| compound | symmetry | system | method | density of states within about 0.4 eV of the Fermi level [states/eV per atom] |
|---|---|---|---|---|
| MoAsI | Pnma | at 2 GPa | PBE+D3(BJ) | 0.575 |